Relaxed structures from a DFT study of interstitial C near the interface of SiO2 on the polar faces of 4H-SiC (model 3)

They can include metastable forms and reference structures, such as a clean host or a free molecule. Learned potentials proposed many of the starting structures, and made any amorphous part.

A periodic cell (C92H8O62Si119, charge -2), relaxed in r2SCAN:
281
Lattice="11.0972 0 0 -0.4268 11.089 0 -0.2774 0.1456 26.3739" pbc="T T T"
C 4.117 4.481 0.602
C 3.28 7.459 0.566
C 0.029 0.06 0.731
C 8.03 0.793 0.662
C 5.048 1.528 0.735
C 1.932 2.198 0.715
C 10.122 3.016 0.738
C 7.132 3.769 0.679
C 1.154 5.218 0.743
C 6.313 6.708 0.746
C 5.514 9.646 0.67
C 9.303 5.97 0.779
C 0.347 8.186 0.777
C 8.519 8.979 0.804
C 2.509 10.418 0.859
Si 3.708 2.737 1.222
Si 9.769 1.261 1.278
Si 6.744 2.031 1.321
Si 8.848 4.249 1.32
Si 5.841 4.983 1.298
Si 2.868 5.732 1.262
Si 8.031 7.206 1.324
Si 5.011 7.94 1.288
Si 2.06 8.676 1.331
Si 4.224 10.886 1.337
Si 0.721 3.498 1.35
Si -0.098 6.464 1.358
Si 10.232 9.456 1.391
Si 7.182 10.181 1.352
Si 1.657 0.526 1.558
C 9.727 1.28 3.199
C 6.737 2.023 3.206
C 3.715 2.762 3.156
C 0.743 3.501 3.235
C 8.853 4.244 3.212
C 5.855 4.978 3.188
C 2.882 5.729 3.174
C -0.097 6.461 3.24
C 8.016 7.218 3.215
C 5.01 7.938 3.188
C 2.045 8.668 3.235
C 7.172 10.163 3.23
C 4.198 10.89 3.232
C 10.179 9.429 3.269
C 1.616 0.542 3.371
Si 8.443 2.514 3.837
Si 5.432 3.25 3.812
Si 2.455 4 3.824
Si 7.573 5.477 3.829
Si 4.581 6.215 3.82
Si 6.721 8.434 3.837
Si 3.748 9.17 3.849
Si 6.313 0.297 3.861
Si 3.346 1.042 3.869
Si 0.315 1.787 3.892
Si 10.564 4.739 3.855
Si 1.609 6.952 3.858
Si 9.729 7.699 3.864
Si 0.772 9.885 3.923
Si 8.884 10.652 3.858
C 6.306 0.292 5.75
C 8.436 2.51 5.736
C 5.437 3.25 5.715
C 2.459 3.994 5.73
C 7.573 5.472 5.728
C 4.583 6.21 5.723
C 6.719 8.423 5.735
C 3.324 1.039 5.763
C 0.32 1.78 5.776
C 10.568 4.736 5.751
C 1.608 6.946 5.755
C 9.716 7.69 5.759
C 3.736 9.164 5.751
C 0.762 9.898 5.801
C 8.868 10.642 5.756
Si 5.862 4.978 6.346
Si 1.61 0.547 6.394
Si 9.713 1.28 6.379
Si 6.723 2.021 6.353
Si 3.737 2.766 6.366
Si 0.754 3.508 6.38
Si 8.86 4.24 6.356
Si 2.883 5.715 6.37
Si -0.098 6.462 6.384
Si 8.005 7.196 6.364
Si 5.011 7.931 6.366
Si 2.037 8.665 6.401
Si 10.146 9.41 6.399
Si 7.156 10.144 6.369
Si 4.17 10.888 6.376
C 6.718 2.018 8.236
C 8.866 4.246 8.239
C 5.86 4.981 8.234
C 1.603 0.548 8.291
C 9.714 1.277 8.257
C 3.731 2.769 8.251
C 0.757 3.509 8.271
C 2.88 5.72 8.265
C -0.094 6.471 8.277
C 8.01 7.2 8.251
C 5.008 7.928 8.257
C 2.033 8.67 8.294
C 10.146 9.415 8.291
C 7.155 10.137 8.255
C 4.16 10.888 8.262
Si 7.152 3.752 8.844
Si 10.987 0.053 8.926
Si 8.005 0.779 8.864
Si 5.001 1.533 8.874
Si 2.035 2.277 8.916
Si 10.141 3.002 8.878
Si 4.151 4.486 8.893
Si 1.177 5.235 8.912
Si 9.295 5.975 8.886
Si 6.304 6.706 8.873
Si 3.304 7.435 8.922
Si 0.326 8.192 8.941
Si 8.443 8.917 8.916
Si 5.442 9.653 8.882
Si 2.454 10.397 8.913
C 7.996 0.771 10.735
C 7.155 3.755 10.707
C 10.98 0.061 10.832
C 4.989 1.532 10.759
C 2.037 2.285 10.821
C 10.139 2.994 10.758
C 4.144 4.488 10.789
C 1.171 5.24 10.812
C 9.31 5.979 10.772
C 6.31 6.709 10.752
C 3.292 7.431 10.832
C 8.451 8.91 10.818
C 5.438 9.647 10.767
C 2.448 10.402 10.809
C 0.33 8.207 10.863
Si 6.717 2.023 11.298
Si 8.868 4.245 11.337
Si 5.873 4.981 11.336
Si 1.598 0.557 11.435
Si 9.664 1.288 11.428
Si 0.731 3.512 11.414
Si 8.017 7.167 11.438
Si 5.019 7.914 11.394
Si 7.152 10.139 11.384
Si 4.165 10.888 11.39
Si 3.75 2.777 11.472
Si 2.868 5.698 11.479
Si -0.097 6.475 11.466
Si 2.043 8.693 11.49
Si 10.139 9.437 11.511
C 6.708 1.998 13.104
C 5.854 4.979 13.15
C 8.892 4.252 13.157
C 1.599 0.581 13.321
C 9.613 1.292 13.34
C 0.702 3.515 13.295
C 8.021 7.128 13.341
C 5.019 7.884 13.268
C 7.132 10.112 13.258
C 4.177 10.879 13.272
C 3.774 2.777 13.44
C 2.852 5.676 13.439
C -0.074 6.487 13.385
C 2.072 8.716 13.433
C 10.147 9.458 13.479
Si 6.312 0.333 13.761
Si 0.23 1.79 13.831
Si 6.738 8.355 13.831
Si 3.351 1.024 13.91
Si 8.271 2.649 13.903
Si 5.644 3.293 13.938
Si 10.505 4.756 13.884
Si 4.625 6.138 13.859
Si 2.38 3.909 14.035
Si 7.531 5.269 13.959
Si 1.634 6.989 14.036
Si 9.697 7.681 14.006
Si 3.847 9.159 13.963
Si 8.771 10.665 13.987
Si 0.794 9.989 14.061
C 7.15 3.695 15.144
O 6.402 0.51 15.386
O 3.408 0.839 15.539
O 0.093 1.852 15.451
O 10.246 4.825 15.526
O 4.808 5.959 15.481
H 9.676 7.637 15.491
O 6.696 8.263 15.464
O 4.208 9.137 15.605
O 8.445 10.686 15.631
O 2.048 3.63 15.682
O 1.74 7.179 15.684
O 0.996 10.235 15.715
H 7.162 3.7 16.227
Si 7.087 11.096 16.437
Si 1.01 2.638 16.515
Si 5.542 8.744 16.487
Si 2.384 0.159 16.584
Si 10.515 4.865 17.109
Si 4.693 6.054 17.072
Si 1.844 6.748 17.236
O 1.696 1.436 17.341
O 6.296 9.942 17.288
O 7.856 1.207 17.449
O 0 3.409 17.522
O 3.165 5.883 17.519
O 5.207 7.535 17.512
O 0.584 5.851 17.55
O 5.488 4.865 17.802
O 2.702 10.514 17.806
O 9.315 5.465 18.03
O 1.802 7.857 18.417
Si 7.546 1.657 18.943
O 6.986 3.169 19.023
Si 5.682 4.104 19.209
Si 9.609 6.251 19.443
O 10.485 7.636 19.431
Si 2.553 10.519 19.416
O 4.417 3.182 19.63
O 6.481 0.665 19.676
Si 0.889 8.208 19.721
O 8.947 1.602 19.753
O 1.128 9.821 19.837
O 3.801 9.605 19.917
O 3.035 0.928 20.043
O 8.153 6.657 19.996
O 5.946 5.219 20.349
O 10.4 5.168 20.373
O 5.872 7.882 20.477
Si 3.801 2.171 20.754
Si 6.747 6.558 20.775
Si 4.753 8.919 21.03
O 1.34 7.608 21.169
Si 6.233 0.592 21.292
Si 9.004 1.68 21.359
O 4.987 1.543 21.659
O 2.854 3.019 21.739
O 5.543 10.15 21.748
O 9.375 3.171 21.808
Si 10.315 4.477 21.831
O 10.07 0.632 21.941
O 7.557 1.236 21.961
O 3.806 8.069 22.011
O 2.752 5.654 22.07
Si 2.454 7.235 22.291
O 7.077 6.42 22.355
O 0.646 4.122 22.466
Si 2.253 4.219 22.633
O 9.581 5.53 22.787
O 8.747 9.622 23.23
Si 8.205 6.016 23.434
Si 9.469 11.062 23.402
O 2.018 7.54 23.853
O -0.163 11.111 24.05
O 2.678 4.148 24.202
O 8.66 7.29 24.29
O 8.993 0.813 24.429
Si 8.063 8.759 24.422
O 7.666 4.968 24.502
O 6.467 8.669 24.532
O 5.24 4.026 24.617
O 4.024 8.969 24.633
O 7.206 2.459 24.651
O 4.079 6.323 24.725
O 5.939 11.132 24.65
Si 3.188 7.654 25.043
O 2.948 11.222 25.025
Si 3.896 4.755 25.113
Si 7.577 0.999 25.187
Si 6.733 3.868 25.209
Si 5.346 9.707 25.185
Si 0.755 0.507 25.515
O 1.185 2.139 25.671
O 8.583 9.439 25.782
C 2.007 10.885 25.791
H 4.758 1.601 26.014
H 9.89 3.188 26.015
H 0.824 5.345 26.018
H 6.051 6.854 26.025
H 9.061 6.124 26.064
H 0.053 8.347 26.052

A periodic cell (C92H8O62Si119, charge +1, net moment 1 μB), relaxed in r2SCAN:
281
Lattice="11.0972 0 0 -0.4268 11.089 0 -0.2774 0.1456 26.3739" pbc="T T T"
C 4.094 4.48 0.572
C 3.26 7.466 0.551
C 8.012 0.791 0.723
C 5.003 1.518 0.684
C 1.856 2.174 0.685
C 7.109 3.753 0.672
C 1.119 5.221 0.723
C 6.279 6.695 0.749
C 5.495 9.65 0.671
C 10.995 0.054 0.83
C 10.076 3.008 0.76
C 9.262 5.963 0.785
C 0.287 8.184 0.761
C 8.46 8.968 0.816
C 2.437 10.401 0.926
Si 3.665 2.737 1.176
Si 2.84 5.727 1.24
Si 6.693 2.034 1.325
Si 0.679 3.51 1.334
Si 8.804 4.25 1.344
Si 5.814 4.969 1.296
Si 7.987 7.188 1.342
Si 4.987 7.934 1.292
Si 2.005 8.654 1.298
Si 4.178 10.883 1.287
Si 9.685 1.297 1.407
Si -0.139 6.458 1.354
Si 10.161 9.413 1.429
Si 7.144 10.173 1.396
Si 1.592 0.515 1.504
C 3.674 2.751 3.119
C 6.696 2.022 3.203
C 0.712 3.497 3.216
C 8.818 4.239 3.224
C 5.825 4.973 3.181
C 2.856 5.725 3.151
C -0.129 6.459 3.234
C 7.983 7.213 3.223
C 4.981 7.938 3.182
C 2.011 8.664 3.214
C 4.157 10.889 3.201
C 1.579 0.536 3.33
C 9.686 1.286 3.263
C 10.138 9.419 3.285
C 7.138 10.16 3.252
Si 5.393 3.251 3.807
Si 2.427 3.998 3.811
Si 7.539 5.475 3.842
Si 4.551 6.211 3.82
Si 1.583 6.942 3.849
Si 3.713 9.166 3.845
Si 6.276 0.299 3.863
Si 3.304 1.039 3.855
Si 0.296 1.788 3.901
Si 8.395 2.523 3.871
Si 10.534 4.738 3.861
Si 9.694 7.687 3.883
Si 6.691 8.426 3.853
Si 0.744 9.886 3.916
Si 8.846 10.643 3.899
C 6.277 0.292 5.745
C 3.297 1.041 5.745
C 5.409 3.251 5.706
C 2.436 3.997 5.714
C 10.546 4.736 5.749
C 7.548 5.473 5.732
C 4.56 6.214 5.715
C 1.586 6.95 5.743
C 6.694 8.424 5.74
C 3.712 9.169 5.74
C 0.302 1.782 5.775
C 8.405 2.514 5.751
C 9.693 7.689 5.766
C 0.737 9.9 5.793
C 8.843 10.641 5.774
Si 5.835 4.98 6.347
Si 1.588 0.547 6.401
Si 9.69 1.283 6.388
Si 6.692 2.022 6.359
Si 3.711 2.768 6.361
Si 0.735 3.51 6.382
Si 8.837 4.245 6.366
Si 2.862 5.718 6.366
Si -0.118 6.462 6.387
Si 7.981 7.197 6.373
Si 4.986 7.932 6.369
Si 2.016 8.667 6.401
Si 10.123 9.41 6.413
Si 7.129 10.143 6.381
Si 4.142 10.891 6.376
C 6.696 2.017 8.234
C 3.709 2.767 8.241
C 8.85 4.247 8.241
C 5.839 4.981 8.23
C 1.584 0.548 8.291
C 9.696 1.278 8.258
C 0.74 3.509 8.268
C 2.86 5.72 8.256
C -0.11 6.471 8.275
C 7.992 7.199 8.252
C 4.987 7.93 8.254
C 2.013 8.671 8.289
C 10.126 9.415 8.299
C 7.135 10.136 8.26
C 4.138 10.888 8.256
Si 7.134 3.751 8.84
Si 10.969 0.053 8.933
Si 7.987 0.78 8.867
Si 4.979 1.532 8.873
Si 2.019 2.278 8.918
Si 10.126 3.001 8.879
Si 4.13 4.484 8.885
Si 1.16 5.235 8.913
Si 9.279 5.977 8.886
Si 6.285 6.709 8.87
Si 3.284 7.434 8.921
Si 0.31 8.192 8.947
Si 8.423 8.912 8.925
Si 5.421 9.654 8.886
Si 2.436 10.397 8.917
C 7.984 0.768 10.736
C 7.143 3.752 10.701
C 6.298 6.712 10.746
C 10.964 0.061 10.842
C 4.974 1.531 10.755
C 2.025 2.284 10.825
C 10.13 2.99 10.756
C 4.126 4.486 10.777
C 1.157 5.238 10.812
C 9.3 5.981 10.769
C 3.279 7.429 10.83
C 8.437 8.902 10.835
C 5.423 9.647 10.769
C 2.436 10.402 10.811
C 0.318 8.206 10.866
Si 6.702 2.019 11.288
Si 8.862 4.245 11.318
Si 5.855 4.982 11.31
Si 1.588 0.555 11.443
Si 9.648 1.29 11.431
Si 0.721 3.512 11.417
Si 8.004 7.157 11.441
Si 5.004 7.917 11.394
Si 7.135 10.136 11.391
Si 4.153 10.888 11.396
Si 3.741 2.777 11.469
Si 2.854 5.698 11.477
Si -0.103 6.476 11.469
Si 2.032 8.693 11.497
Si 10.132 9.434 11.52
C 6.7 1.999 13.097
C 8.892 4.256 13.14
C 5.841 4.987 13.126
C 1.591 0.588 13.326
C 0.694 3.518 13.297
C 5.013 7.884 13.268
C 7.125 10.112 13.265
C 4.176 10.884 13.28
C 9.598 1.3 13.357
C 3.776 2.783 13.448
C 2.853 5.676 13.437
C -0.076 6.488 13.389
C 8.012 7.112 13.369
C 2.067 8.721 13.434
C 10.142 9.46 13.482
Si 6.31 0.336 13.779
Si 0.225 1.794 13.849
Si 6.725 8.355 13.85
Si 3.346 1.027 13.919
Si 8.268 2.655 13.865
Si 5.632 3.302 13.894
Si 10.502 4.761 13.893
Si 7.521 5.267 13.887
Si 4.62 6.141 13.865
Si 2.374 3.914 14.047
Si 1.64 6.993 14.041
Si 9.701 7.684 14.023
Si 3.84 9.163 13.97
Si 8.765 10.66 14.001
Si 0.794 9.992 14.074
C 7.148 3.729 15.114
O 6.442 0.561 15.397
O 3.413 0.855 15.543
O 0.081 1.86 15.463
O 10.214 4.835 15.529
O 4.852 5.947 15.477
H 9.687 7.651 15.506
O 6.691 8.262 15.477
O 4.211 9.148 15.605
O 8.451 10.669 15.637
O 2.038 3.634 15.683
O 1.778 7.176 15.681
O 1.013 10.239 15.722
H 7.157 3.724 16.199
Si 1.006 2.639 16.529
Si 5.535 8.753 16.502
Si 7.106 11.099 16.455
Si 2.399 0.167 16.596
Si 10.524 4.882 17.112
Si 4.727 6.045 17.073
Si 1.886 6.735 17.234
O 6.287 9.959 17.291
O 1.697 1.438 17.35
O 7.935 1.194 17.467
O -0.004 3.421 17.525
O 3.196 5.844 17.502
O 0.607 5.86 17.532
O 5.204 7.537 17.517
O 5.567 4.873 17.786
O 2.749 10.535 17.805
O 9.338 5.498 18.038
O 1.868 7.849 18.412
Si 7.659 1.662 18.961
O 7.103 3.177 19.03
Si 5.788 4.112 19.189
Si 9.659 6.286 19.444
O 10.55 7.657 19.431
Si 2.634 10.533 19.416
O 4.527 3.183 19.603
O 6.612 0.669 19.716
Si 0.957 8.222 19.707
O 9.059 1.582 19.79
O 1.211 9.832 19.845
O 3.884 9.613 19.906
O 8.219 6.717 20.017
O 3.158 0.936 20.061
O 6.034 5.228 20.333
O 10.427 5.186 20.379
O 5.927 7.893 20.519
Si 3.928 2.191 20.739
Si 6.812 6.569 20.778
Si 4.813 8.943 21.04
O 1.398 7.618 21.163
Si 6.349 0.599 21.32
Si 9.123 1.669 21.389
O 5.136 1.605 21.665
O 2.984 3.044 21.734
O 9.475 3.156 21.849
Si 10.391 4.487 21.827
O 5.59 10.174 21.786
O 10.229 0.655 22.037
O 7.71 1.158 22.032
O 2.847 5.692 22.08
O 3.855 8.131 22.051
Si 2.513 7.268 22.278
O 0.741 4.13 22.422
O 7.146 6.396 22.362
Si 2.343 4.245 22.594
O 9.67 5.509 22.833
O 2.419 11.179 22.988
O 8.616 9.7 23.264
Si 8.276 6 23.43
Si 9.573 10.97 23.406
O 2.062 7.579 23.847
C 3.354 0.553 23.879
O 2.732 4.16 24.185
O -0.13 10.832 24.25
O 8.712 7.309 24.271
Si 8.017 8.724 24.429
O 7.728 4.964 24.518
O 6.421 8.56 24.532
O 5.292 4.016 24.611
O 9.363 0.875 24.667
O 7.352 2.435 24.67
O 4.135 6.37 24.731
O 3.971 9.123 24.701
O 6.158 11.063 24.673
Si 3.217 7.694 25.029
Si 3.946 4.783 25.083
Si 6.787 3.853 25.195
Si 5.415 9.677 25.202
Si 7.707 0.999 25.272
Si -0.01 0.706 25.534
O 1.103 1.922 25.644
O 8.488 9.457 25.786
H 4.748 1.624 25.96
H 9.786 3.187 26.036
H 0.786 5.357 25.998
H 6.03 6.835 26.029
H -0.035 8.342 26.037
H 9.01 6.107 26.071

A periodic cell (C92H8O62Si119, charge +1, net moment 1 μB), relaxed in r2SCAN:
281
Lattice="11.0972 0 0 -0.4268 11.089 0 -0.2774 0.1456 26.3739" pbc="T T T"
C 4.093 4.479 0.572
C 3.259 7.466 0.551
C 8.01 0.79 0.722
C 5 1.517 0.682
C 1.852 2.176 0.688
C 7.108 3.753 0.671
C 1.117 5.221 0.724
C 6.277 6.695 0.748
C 5.494 9.649 0.671
C 10.994 0.054 0.827
C 10.074 3.009 0.761
C 9.261 5.962 0.785
C 0.285 8.183 0.76
C 8.459 8.968 0.816
C 2.436 10.401 0.926
Si 3.662 2.738 1.177
Si 2.838 5.727 1.24
Si 6.692 2.034 1.324
Si 0.676 3.511 1.337
Si 8.802 4.25 1.344
Si 5.812 4.969 1.296
Si 7.986 7.189 1.341
Si 4.986 7.933 1.292
Si 2.004 8.653 1.298
Si 4.177 10.882 1.287
Si 9.684 1.297 1.406
Si -0.14 6.457 1.354
Si 10.161 9.413 1.428
Si 7.142 10.172 1.396
Si 1.591 0.515 1.504
C 3.673 2.75 3.118
C 6.694 2.022 3.202
C 0.71 3.498 3.217
C 8.816 4.239 3.224
C 5.823 4.973 3.181
C 2.854 5.725 3.151
C -0.131 6.458 3.234
C 7.982 7.213 3.222
C 4.979 7.938 3.182
C 2.009 8.664 3.214
C 4.155 10.889 3.201
C 1.577 0.536 3.33
C 9.684 1.286 3.262
C 10.137 9.419 3.284
C 7.136 10.16 3.252
Si 5.391 3.251 3.807
Si 2.426 3.998 3.811
Si 7.537 5.475 3.842
Si 4.55 6.211 3.82
Si 1.581 6.942 3.849
Si 3.711 9.166 3.845
Si 6.274 0.299 3.862
Si 3.302 1.038 3.855
Si 0.294 1.788 3.901
Si 8.393 2.523 3.87
Si 10.532 4.738 3.862
Si 9.692 7.687 3.883
Si 6.69 8.426 3.853
Si 0.742 9.886 3.916
Si 8.845 10.643 3.899
C 6.276 0.292 5.745
C 3.296 1.04 5.745
C 5.407 3.251 5.706
C 2.435 3.997 5.714
C 10.545 4.736 5.749
C 7.546 5.473 5.731
C 4.558 6.213 5.715
C 1.584 6.95 5.743
C 6.693 8.424 5.74
C 3.711 9.168 5.739
C 0.3 1.781 5.775
C 8.404 2.514 5.75
C 9.691 7.689 5.766
C 0.735 9.899 5.793
C 8.841 10.641 5.774
Si 5.834 4.98 6.347
Si 1.586 0.547 6.401
Si 9.689 1.282 6.388
Si 6.69 2.021 6.359
Si 3.709 2.768 6.361
Si 0.734 3.51 6.382
Si 8.836 4.245 6.366
Si 2.86 5.718 6.367
Si -0.12 6.462 6.388
Si 7.979 7.197 6.373
Si 4.984 7.932 6.369
Si 2.014 8.667 6.401
Si 10.121 9.409 6.413
Si 7.128 10.143 6.381
Si 4.14 10.89 6.376
C 6.695 2.017 8.234
C 3.708 2.766 8.241
C 8.849 4.247 8.241
C 5.838 4.981 8.23
C 1.583 0.548 8.291
C 9.695 1.277 8.258
C 0.739 3.509 8.268
C 2.859 5.72 8.256
C -0.112 6.471 8.275
C 7.991 7.199 8.252
C 4.985 7.929 8.254
C 2.012 8.671 8.289
C 10.125 9.415 8.299
C 7.133 10.136 8.26
C 4.137 10.888 8.256
Si 7.132 3.751 8.84
Si 10.968 0.053 8.933
Si 7.985 0.779 8.867
Si 4.978 1.532 8.873
Si 2.017 2.277 8.918
Si 10.125 3.001 8.879
Si 4.129 4.484 8.885
Si 1.159 5.235 8.913
Si 9.278 5.977 8.887
Si 6.284 6.708 8.87
Si 3.283 7.434 8.921
Si 0.309 8.191 8.947
Si 8.422 8.912 8.925
Si 5.42 9.653 8.886
Si 2.435 10.397 8.917
C 7.983 0.767 10.736
C 7.142 3.752 10.701
C 6.297 6.712 10.746
C 10.963 0.061 10.842
C 4.973 1.531 10.755
C 2.024 2.284 10.825
C 10.129 2.99 10.756
C 4.125 4.485 10.777
C 1.156 5.238 10.812
C 9.299 5.981 10.77
C 3.278 7.429 10.83
C 8.436 8.902 10.836
C 5.422 9.647 10.769
C 2.435 10.402 10.811
C 0.317 8.206 10.866
Si 6.701 2.019 11.288
Si 8.861 4.244 11.318
Si 5.854 4.982 11.31
Si 1.587 0.555 11.444
Si 9.648 1.29 11.432
Si 0.72 3.512 11.417
Si 8.003 7.157 11.442
Si 5.003 7.916 11.395
Si 7.134 10.136 11.392
Si 4.152 10.888 11.396
Si 3.74 2.776 11.469
Si 2.853 5.698 11.477
Si -0.104 6.476 11.469
Si 2.031 8.693 11.497
Si 10.131 9.434 11.52
C 6.699 1.999 13.097
C 8.892 4.256 13.141
C 5.841 4.987 13.126
C 1.591 0.588 13.326
C 0.694 3.518 13.298
C 5.012 7.884 13.268
C 7.124 10.112 13.265
C 4.175 10.885 13.279
C 9.597 1.3 13.357
C 3.776 2.783 13.447
C 2.852 5.676 13.437
C -0.076 6.488 13.389
C 8.011 7.112 13.369
C 2.066 8.721 13.434
C 10.141 9.46 13.483
Si 6.309 0.336 13.779
Si 0.224 1.794 13.849
Si 3.346 1.027 13.919
Si 8.268 2.655 13.865
Si 5.631 3.302 13.894
Si 10.501 4.761 13.894
Si 7.52 5.267 13.887
Si 4.62 6.141 13.865
Si 6.724 8.355 13.85
Si 2.374 3.914 14.047
Si 1.639 6.993 14.041
Si 9.7 7.684 14.023
Si 3.84 9.163 13.97
Si 8.765 10.66 14.001
Si 0.794 9.992 14.075
C 7.148 3.73 15.114
O 6.441 0.562 15.396
O 3.414 0.855 15.543
O 0.081 1.86 15.464
O 10.214 4.834 15.53
O 4.852 5.947 15.477
H 9.687 7.651 15.506
O 6.69 8.263 15.477
O 4.21 9.149 15.604
O 8.449 10.67 15.637
O 2.039 3.633 15.683
O 1.778 7.177 15.681
O 1.014 10.239 15.723
H 7.155 3.724 16.199
Si 1.007 2.638 16.529
Si 5.534 8.754 16.502
Si 7.104 11.101 16.455
Si 2.401 0.166 16.597
Si 10.525 4.881 17.112
Si 4.726 6.046 17.073
Si 1.886 6.736 17.233
O 1.698 1.437 17.35
O 6.285 9.96 17.291
O 7.931 1.197 17.466
O -0.002 3.421 17.526
O 3.196 5.844 17.501
O 0.607 5.861 17.53
O 5.202 7.539 17.517
O 5.568 4.876 17.788
O 2.752 10.535 17.807
O 9.339 5.496 18.041
O 1.87 7.849 18.411
Si 7.655 1.664 18.96
O 7.1 3.179 19.031
Si 5.788 4.117 19.191
Si 9.662 6.285 19.445
O 10.552 7.657 19.43
Si 2.63 10.535 19.418
O 4.526 3.19 19.606
O 6.607 0.67 19.715
Si 0.958 8.225 19.706
O 9.055 1.583 19.789
O 1.205 9.836 19.838
O 3.879 9.613 19.912
O 8.223 6.716 20.019
O 3.152 0.943 20.052
O 6.035 5.233 20.334
O 10.431 5.186 20.381
O 5.933 7.9 20.511
Si 3.924 2.194 20.736
Si 6.814 6.575 20.777
Si 4.813 8.941 21.041
O 1.403 7.625 21.161
Si 6.344 0.598 21.319
Si 9.116 1.672 21.387
O 5.127 1.599 21.663
O 2.975 3.04 21.732
O 9.465 3.16 21.848
Si 10.388 4.487 21.829
O 5.59 10.173 21.787
O 10.224 0.66 22.034
O 7.704 1.16 22.031
O 3.87 8.111 22.049
O 2.835 5.687 22.079
Si 2.515 7.266 22.276
O 0.733 4.123 22.429
O 7.144 6.405 22.362
Si 2.336 4.24 22.596
O 9.666 5.512 22.831
C 2.592 11.117 23.117
O 8.621 9.701 23.264
Si 8.274 6.004 23.43
Si 9.574 10.975 23.403
O 2.064 7.58 23.845
O 3.264 0.692 23.995
O 2.73 4.159 24.186
O -0.123 10.848 24.24
O 8.712 7.31 24.273
Si 8.019 8.726 24.428
O 7.722 4.967 24.516
O 6.423 8.563 24.529
O 5.289 4.012 24.611
O 9.361 0.874 24.665
O 7.353 2.436 24.669
O 4.136 6.369 24.731
O 3.972 9.122 24.702
O 6.149 11.067 24.673
Si 3.218 7.693 25.028
Si 3.944 4.782 25.082
Si 6.786 3.854 25.194
Si 5.415 9.675 25.201
Si 7.704 0.999 25.271
Si -0.007 0.712 25.533
O 1.097 1.933 25.648
O 8.486 9.459 25.786
H 4.754 1.631 25.958
H 9.785 3.189 26.036
H 0.783 5.355 25.998
H 6.027 6.835 26.029
H -0.037 8.34 26.036
H 9.01 6.106 26.071
